At the DFT (r2SCAN) level, Sr5As3 in P63/mcm shows a lattice constant a of 9.016 Å and a lattice constant c of 7.288 Å.

At the DFT (r2SCAN) level, the (11-20) face of Ba-Rh-Zn compound Ba$_2$Rh$_2$Zn in R-3m (6.7 Å thick layer) shows a work function of 2.51 eV.

At the DFT (r2SCAN) level, S replacing O in 3R-YCuO$_2$ (sublattice concentration 1/26) shows a substitution energy of 2.87 eV.

According to SevenNet-0 (machine-learned potential), the (100) face of Li$_2$BaGeO$_4$ in I-42m (13.4 Å thick layer) has a surface energy of 0.76 J/m2.

According to PET-OMat-S+D3(BJ) (machine-learned potential), Co replacing Ga (site 2 of 2) in monoclinic Ga$_2$Se$_3$ (sublattice concentration 1/12) has a substitution energy of 1.82 eV.

According to DFT (r2SCAN), the (100) face of Co-Pt-Pd compound Co$_2$PtPd in P4/nmm (5.3 Å thick layer) has a work function of 4.94 eV.

At the DFT-LDA level, the (010) face of ordered Mg$_{0.5}$Cd$_{0.5}$S$_{0.5}$Se$_{0.5}$ in Pm (6.2 Å thick layer) shows an electron affinity of 3.99 eV.

At the PET-OMat-S (machine-learned potential) level, the (10-11) surface of Ta2W3 in R-3m (15.0 Å film) shows a surface energy of 3.36 J/m2.